Simulation summary

[harmonic transition-state theory on optB88-vdW//rev-vdW-DF2] elementary step SiCl2CH3* → SiClCH3* + Cl* on Si-terminated MoSi2(10-11) (hexagonal phase) (remark: the same calculation in rev-vdW-DF2 missed its lab check on barriers): log10 of the rate constant of the forward reaction in s⁻¹ at 200 °C = 9.8, log10 of the rate constant of the forward reaction in s⁻¹ at 300 °C = 10.2, log10 of the rate constant of the forward reaction in s⁻¹ at 400 °C = 10.5, log10 of the site-normalized backward rate constant in s⁻¹ at unit coverages, 300 °C = 4.8
[r2SCAN+rVV10] SiBCN (amorphous, 8 at% H, model formula Si28B24N54C8H10), reaction Si-N + H2O → Si-OH + H-N of one molecule with one Si-N bond, at one representative 1.74 Å Si–N bond, attacked Si coordinated by 4 N, leaving N by 1 B and 2 Si at 116° and 121° to that bond (remark: barely checked against measurements; the glass is a bond-switching model; other bonds change too; this glass's gap and easiest reactions may be those of defects; probably about 0.2 eV too low, to judge by coupled cluster on molecules; the attacked bond doesn't fully break): transition-state energy relative to the gas-phase molecule and pristine glass = 1.26 eV, barrier height from the molecule's lowest-energy configuration adjacent to the bond = 1.15 eV
[HSE06 (relaxed in HSE06)] H_i in a-In-Ga-Zn-O (In:Ga:Zn = 1:1:4) (remark: a learned potential made the glass; not checked against measurements; the RPA puts such levels lower in energy; some of its traps are shallow in r2SCAN, and may ionise in a larger cell): sample-to-sample standard deviation of the +1/-1 charge-state transition level, between the ground-state sites of each charge = 0.28 eV
[CCSD(T)//ωB97X-D3(BJ)] the gas-phase dissociative ionization e⁻ + CH2FCN → CHFCN⁺ + H + 2 e⁻, parent molecule: fluoroacetonitrile: E_th (thermochemical, 0 K) = 13.77 eV
[harmonic transition-state theory on rev-vdW-DF2] reaction of adsorbed cyclo[C(CHCH3)CHCH(O)CHCH] with adsorbed O to adsorbed cyclo[C(CCH3)CHCH(O)CHCH] and OH on Ru(10-11) (remark: this method missed its lab check on barriers; a lower path, on which other bonds change too, may exist): lg(k_f/s⁻¹) at 200 °C, site-normalised, unit coverages = -0.6, lg(k_f/s⁻¹) at 300 °C, site-normalised, unit coverages = 1.8, lg(k_f/s⁻¹) at 400 °C, site-normalised, unit coverages = 3.5, log10 of the site-normalized backward rate constant in s⁻¹ at unit coverages, 300 °C = 4.3
[PBEsol] wurtzite AlN co-doped with Zn (16.7% of cation sites) and Si (16.7% of cation sites), (0001) film, 0% biaxial strain, one Al32Zn8Si8N48 SQS (remark: the same calculation in r2SCAN+rVV10 missed its lab check): ε∞ (E ⊥ c) = 4.86, high-frequency dielectric constant parallel to the c axis = 5.09
[HSEsol] sapphire (Al2O3), Al-site Y, most stable configuration of each charge state (remark: not checked against measurements): Ω_rel for q = +1 with E_F at the valence-band maximum = 13.5 Å3, relaxation volume at charge +1, Fermi level at the bottom of the conduction band = 21.5 Å3
[scalar-relativistic r2SCAN] an isolated pair of neutral H and He atoms, lowest electronic state found: energy of the highest occupied orbital at an internuclear distance of 0.05 Å = -3.24 eV, energy of the highest occupied orbital at an internuclear distance of 0.07 Å = -3.23 eV, energy of the highest occupied orbital at an internuclear distance of 0.1 Å = -3.20 eV, energy of the highest occupied orbital at an internuclear distance of 0.125 Å = -3.17 eV, energy of the highest occupied orbital at an internuclear distance of 0.15 Å = -3.15 eV, energy of the highest occupied orbital at an internuclear distance of 0.2 Å = -3.10 eV
[transition-state theory on ωB97M(2)//PBE0-D3(BJ) with Lindemann falloff] the gas-phase reaction Al(CH3)Cl2 → AlCl + CH3Cl (remark: the same calculation in ωB97M-V missed its lab check on main-group rates; the program warned about an electronic state): log₁₀ of the unimolecular rate constant k_uni (s⁻¹) at 300 °C in 100 Pa of N2 = -26.1
[transition-state theory on rev-vdW-DF2//r2SCAN+rVV10 (no better than guessing on published processes)] amorphous Si3N4 film surface (4.3 NH2/nm² and 4.3 NH/nm²) against amorphous SiO2 film surface (4.1 OH/nm²), initial uptake of methoxo(methyl)bis(methylcyclopentadienyl)hafnium with no inhibitor, p_precursor = 10 Pa (remark: this method missed its lab check on sticking probabilities; first steps on ideal surfaces, not a film's selectivity; one patch of a glass that a learned potential made; the reference surface relaxed to a lower form; the slab has a lower form; this approach missed its lab check on selectivity): orders of magnitude by which the uptake rate on Si3N4 exceeds that on SiO2 at 150 °C = -10.3, orders of magnitude by which the uptake rate on Si3N4 exceeds that on SiO2 at 250 °C = -9.2, orders of magnitude by which the uptake rate on Si3N4 exceeds that on SiO2 at 350 °C = -7.9
[ωB97M-V//r2SCAN+rVV10] (111)-oriented CaF2 surface, ligand transfer F* + SiCl4 → Cl* + SiFCl3, which hands Cl to a top Ca atom (originally bonded to 7 F), 1.52 nm² supercell (remark: r2SCAN+rVV10 missed its lab check on barriers): intrinsic activation energy (relative to the adsorbed reactant) = 0.37 eV, energy of the transition state relative to the isolated reactants = -0.09 eV, backward barrier from an intermediate = 1.14 eV, overall barrier including desorption (largest rise from any state to a later one) = 0.50 eV
[DD-PBE0 + transition-state theory with r2SCAN prefactors] single H atom trapped in an O vacancy in low-density amorphous InGaZnO4 (5.53 g cm⁻³), average over sites (remark: a learned potential made the glass; not checked against measurements): log10(k/s⁻¹) of the lowest-barrier metal-to-metal H hop at 100 °C, q = +1 = -6.3, log10(k/s⁻¹) of the lowest-barrier metal-to-metal H hop at 250 °C, q = +1 = -0.6, log10(k/s⁻¹) of the lowest-barrier metal-to-metal H hop at 400 °C, q = +1 = 2.6
[optB88-vdW//rev-vdW-DF2] Ni(CH3C(O)CC(CH3)O)(acac) adsorbed on Al/Ni-terminated NiAl(110), acac: acetylacetonate (remark: the same calculation in rev-vdW-DF2 missed its lab check): formation energy w.r.t. Ni(s) + CH4(g) + H2O(g) + H2(g) = 8.25 eV
[HSE06] HfZrO4 [No. 65], Hf-site Ta (remark: a charge may not be stable; the carriers may be the host's own; a further charge may be stable; this method missed its lab check): lowest stable charge state = -3 e
[r2SCAN+rVV10] SiMe3(NHSiMe3) adsorbed on Si(100)-(2×1), with one Cl on each dimer atom, associative (non-dissociative) adsorption at 0.85 nm⁻²: substrate deformation energy E_def,sub = 0.00 eV, adsorbate strain energy (distortion/interaction analysis) = 0.01 eV, interaction energy of the deformed adsorbate and surface = -0.48 eV, E_c^nl contribution to E_ads = -0.37 eV
[rev-vdW-DF2] the sublimation BiI3(s) → BiI3(g), layered structure, space group R-3, 2 formula units per primitive cell (remark: this method missed its lab check on differences between like compounds): zero-point contribution to ΔH_sub = -1.2 kJ mol⁻¹
[LDA + Kubo-Greenwood on PBEsol geometries] Al6Re [No. 63], rhenium atoms randomly occupying aluminum lattice sites, 6.1 defects per 100 lattice sites, i.e. 7% of the Al sublattice, static lattice, directionally averaged (remark: not checked against measurements; the perfect host distorts too; many defects may have changed form on relaxing): residual resistivity ρ_0 = 255 micro-ohm cm, residual resistivity per unit defect concentration = 42 μΩ cm per % of sites
[HSE06 (partly with r2SCAN force constants) + T-matrix and Boltzmann transport] AlSb [F-43m], Te on Sb's site, charge +1, no free-carrier scattering, 1e20 defects/cm³ (remark: the same calculation in r2SCAN missed its lab check on dopants that give free carriers): phonon thermal conductivity at room temperature with the defect's mass mismatch but unchanged force constants = 67.9 W/(m K)
[RPBE] Mo [Im-3m], Cr migration by the vacancy mechanism, path: the lowest for long-range travel, on Mo's site, paired with a vacancy of Mo: activation barrier for hopping = 1.19 eV
[RPBE//r2SCAN+rVV10] m-HfO2(001) with 7.6 bridging OH nm⁻², after Cl substitution of 5.7 OH nm⁻², reaction OH(surface) + 1/2 Cl2(g) → Cl(surface) + 1/2 O2(g) + 1/2 H2(g), 1.05 nm² supercell (remark: not checked against measurements): average reaction energy from zero to this coverage = 1.52 eV
[HSE06-D3(BJ)//r2SCAN+rVV10 with a ωB97M-V cluster correction] (2×1)-reconstructed Si0.5Ge0.5(100) surface with each dimer atom terminated by one chlorine atom, etch step (*Si)GeCl3 → *SiCl + GeCl2(g) (GeCl2 leaving; once the site has reacted with 2 HCl), Ge–Cl = 2.15/2.16/2.16 Å and Ge–Si = 2.45 Å at the reacting Ge before scission of its 2.16 and 2.45 Å bonds, 1.22 nm² supercell (remark: r2SCAN+rVV10 missed its lab check on barriers; includes the strain of a crowded layer; may include the relief of strain in an etched pit; one random arrangement of the alloy): E(TS) − E(adsorbed products) = 1.31 eV
[HSE06 on r2SCAN geometries] amorphous mixed oxide of indium, gallium and zinc in the atomic proportions 1:1:2, O atom (bonded to 1 In, 1 Ga and 1 Zn at 1.78 to 2.13 Å), quenched, defect-free, sample ID 1 (remark: such values missed their lab check; a learned potential made the glass; the sign means little, as η is near 1): oxygen-17 quadrupolar coupling C_Q = -3.98 MHz
[CCSD(T)//ωB97X-D3(BJ)] gas-phase DEA channel Sn(NH2)4 + e⁻ → Sn(NH2)3⁻ + NH2 (remark: not checked against measurements): E_th (thermochemical, 0 K) = 1.13 eV
[r2SCAN on r2SCAN+rVV10 geometries] Al in place of Hf paired with a vacancy of O at the 180° domain wall on (010) in polar orthorhombic (Pca21) HfO2, with the tetragonal pattern kept and the polar layers in register, charge +1, defect at (0, 0, 0) and (0.25, -0.25, 0.25) of the non-polar parent's cell, 3-fold O site, one defect per 53 Å² of wall (remark: not checked against measurements; the defect partly reverses its neighbours; the wall slides freely from some places; uncorrected for its images' field, which can attract the wall): defect–domain-wall binding energy (positive = attractive) = 0.401 eV
[ωB97M-V//ωB97X-D3(BJ)] gas-phase ion-pair formation e⁻ + Y(iPr-fmd) → Y⁺ + iPr-fmd⁻ + e⁻, iPr-fmd: N,N'-diisopropylformamidinato (remark: not checked against measurements; a ground state's spin is unsure; spin-contaminated): E_th (thermochemical, 0 K) = 8.78 eV
[RPBE//rev-vdW-DF2] SiHF3* decomposition to SiF3* + H* on the Si termination of C49-TiSi2(021) in the a < c < b cell setting (remark: not checked against measurements): ΔE_rxn (species adsorbed separately) = -0.43 eV
[rev-vdW-DF2] 4H-SiC(0001), with one OH on each top Si atom, ordered monolayer of the silanetriol C18H40O3Si (O-H* + R-Si(OH)3 → O-Si(OH)2R* + H2O, R = octadecyl), 4.88 × 10¹⁴ molecules/cm², 2 per cell (remark: not checked against measurements; on the hexagonally stacked one of this polytype's two terraces; the silanes aren't cross-linked): average reaction energy per adsorbate (uncoated surface and gas as reference, negative = favourable) = -1.22 eV, energy change per unit area on reaction of the gas with the uncoated surface (negative if energy is released) = -5.9 eV/nm²
[rev-vdW-DF2] SiHF3 adsorbate on the Si/Ti-terminated Ti5Si3(0001) facet (remark: the program warned about an electronic state): adsorption zero-point energy difference, adsorbed minus free state = -0.02 eV, net QTAIM charge on the adsorbate = -1.12 e, adsorbate-induced work function change, one adsorbate per 1.44 nm² = 0.48 eV, top harmonic vibrational frequency of the adsorbed species = 1457 1/cm
[r2SCAN+rVV10] fluorinated monoclinic ZrO2(-111), with 18.0 F per nm², ligand transfer F* + HBr → Br* + HF, which hands Br to a top Zr atom (originally bonded to 5 F and 3 O), 1.33 nm² cell (remark: this method missed its lab check on barriers; no saddle was found; the ligand ends on another atom; the starting site has a lower form; the surface is metastable, as it has a lower form): intrinsic activation energy (relative to the adsorbed reactant) = 0.71 eV
[PBE0-D3(BJ)/SMD//B3LYP-D4 with 12 explicit outer waters] dissociation step [Ti(OH)2(H2O)4]⁺ = [Ti(OH)3(H2O)3] + H⁺ (aqueous) (remark: the same calculation in ωB97M-V/SMD missed its lab check; the method's mean absolute error on like measurements is 2.2 log units): pK_a at 25 °C = 7.4
[PBE0-D3(BJ)//ωB97X-D3(BJ)] dissociation of gaseous LaCl2(NCO) into LaCl2 and NCO (remark: not checked against measurements): bond dissociation energy (BDE) at 0 K = 5.16 eV
[rev-vdW-DF2 on r2SCAN+rVV10 geometries] glassy AlN, reaction Al-N + NH3 → Al-NH2 + H-N of one molecule with one Al-N bond, at one 1.86 Å bond picked for a low product, with the attacked Al bonded to 4 N, and the leaving N to 4 Al at angles of 94°, 101° and 139° to the bond (remark: barely checked against measurements; a learned potential made the glass; other bonds change too; probably about 0.2 eV too low, to judge by coupled cluster on molecules; the search is unsure in glasses with a metal; next to no barrier is left with zero-point energy; the attacked bond doesn't fully break): barrier height from the molecule's lowest-energy configuration adjacent to the bond = 0.11 eV